First-principles data

S5SeSnZn5 (Pm); DFT-r2SCAN (remark: doubtful); harmonic average of the effective mass of holes over crystal directions 0.664 m_0
Y-Pt-Pd-Al compound Y2Pt3PdAl2 (P3m1), -1% uniaxial strain parallel to [0001]; DFT-HSE06; theoretical band gap Eg 0.0 eV
F4H2Hg (C2/m); r²SCAN+D3(BJ) (remark: without LO-TO splitting); ω_max(Γ) 2332 cm-1
Y2Pt3Pd3 (Pmmm); DFT-r2SCAN; distance from palladium to the furthest atom in its first coordination sphere 2.918 Å
Ge4SeTe3 (Pm-3m); MACE-MPA-0 (machine-learned potential); lowest ω_opt(Γ) (< 0 if imaginary) -113.7 cm-1
C17H15NO4 (P1), under 1.5 GPa; HSE06+D3; distance from oxygen to the furthest atom in its first coordination sphere 1.229 Å; ΔV/V0 -8.909 %
Ru-Ti-Al compound RuTi3Al4 (P4/mmm); DFT-PBEsol; theoretical band gap Eg 0.0 eV
Fe4IrPdSi2 (iron iridium palladium silicide) (P-4m2); TM; magnetization M 1.3 Bohr magnetons per atom